Compound & Symmetry & Case & Method & Remark & Result & measured \\
\hline
Cr$_8$Rh(101) & I4/mmm, #139 & thickness t = 10.8 Å & LDA & doubtful: it includes the strain energy of another functional's geometry & surface energy 3.52 J/m2 & - \\
CaCuAs & I4$_1$md, #109 & neutral As-on-Cu antisite defect, 30-atom supercell, referenced to the pure elements & HSE06 & doubtful: it includes the strain energy of another functional's geometry & defect formation energy 0.73 eV & - \\
RhPd5 & Cmmm & (100) surface, 7.7 Å film & SG4 & doubtful: it includes the strain energy of another functional's geometry & surface energy 2.06 J/m2 & - \\
Fe$_2$CoNi$_4$(110) & I4/mmm, #139 & thickness t = 5.2 Å & r2SCAN & - & net moment 1.58 μB/atom & - \\
Mg$_4$La$_2$PtAg & Amm2, #38 & neutral Ag vacancy, 32-atom supercell, referenced to the pure elements & PBEsol & - & defect formation energy 1.14 eV & - \\
HgGeSe(11$\bar{2}$0) & P3m1, #156 & thickness t = 3.9 Å & PBEsol & - & ionization energy 4.91 eV & - \\
BaAl2S2Se2 & Cccm & O substituting for S, 1 in 8 & r2SCAN & - & substitution energy -1.95 eV & - \\
neptunium triiodide & Cmcm, #63 & two-dimensional structure, 1-layer & rVV10+SOC & - & net moment 0.94 μB/atom & - \\
HgZn$_2$Se$_3$(010) & Cc, #9 & thickness t = 18.5 Å & PBEsol & - & ionization energy 5.51 eV & - \\
NbIr & P21/m & (001) surface, 4.9 Å film & HSE06 & doubtful: it includes the strain energy of another functional's geometry & surface energy 2.21 J/m2 & - \\
SnGeSe$_3$ & P2$_1$/c, #14 & two-dimensional structure, 2L & HISS & - & mean electron mass 1.23 m_e & - \\
rutile ruthenium dioxide(110) & - & thickness t = 12.6 Å & HSEsol & - & work function 6.01 eV & RuO2 (P42/mnm): work function = 4.9 eV \\
BeZnS2 & Pmn21 & (010) surface, 7.2 Å film & WC & doubtful: it includes the strain energy of another functional's geometry & surface energy 0.58 J/m2 & - \\
h-yttrium indium oxide & - & Ta incorporated on the Y sublattice (site 2 of 2), 1 out of 6 & PBEsol & doubtful & net spin moment of the cell 0.250 μB; largest spin moment on one atom 0.015 μB & - \\
Cs$_2$MoOBr$_5$ & I4mm, #107 & - & LDA & - & hole mass (harmonic mean over directions) 2.389 m_e; largest spin moment on one atom 0.802 μB & - \\
TaZrS$_4$ & P2/m, #10 & neutral S vacancy (next to 1 Ta and 2 Zr), 24-atom supercell, referenced to the pure elements & MACE-MPA-0 (machine-learned potential) & doubtful: it includes the strain energy of another functional's geometry & defect formation energy 2.78 eV & - \\
ScSbSe$_2$Te & P1, #1 & - & r2SCAN+D3(BJ) & - & lattice constant a 3.967 Å; lattice constant b 7.187 Å; lattice constant c 10.16 Å & - \\
Ta3WS7Se & Cm & - & HSE03 & - & density of states within about 0.4 eV of the Fermi level 0.446 states/eV per atom & - \\
ZrNi$_2$Si$_2$ & I4/mmm, #139 & Zn incorporated on the Si sublattice, 1 out of 10 & r2SCAN+rVV10+SOC & - & substitution energy 1.66 eV & - \\
Si4AsN3O2 & P1 & - & SevenNet-0 (machine-learned potential) & - & volume 13.9 Å³/atom & - \\
YNi$_2$Zn & Pmma, #51 & Pd incorporated on the Ni sublattice (11-fold site), with 6.25% palladium & r2SCAN & - & lattice constant a 4.940 Å; lattice constant b 3.954 Å; lattice constant c 6.598 Å; mean distance from the doped site to its 11 nearest neighbours 2.676 Å; change in volume per atom 1.307 % & - \\
Sr$_5$N$_2$S$_2$ & C2/m, #12 & - & LDA & - & energy of formation -1.64 eV/atom & - \\
Cd$_6$Zn$_2$S$_2$AsSe$_5$ & P3m1, #156 & widely separated impurity pair & r2SCAN & doubtful: the moment doesn't fit the electron count, so bands are partly filled on this k-mesh & net spin moment of the cell 1.556 μB; largest spin moment on one atom 0.281 μB & - \\
Fe3Ni2Pd3 & Cmmm & - & WC & - & net moment 1.38 μB/atom & - \\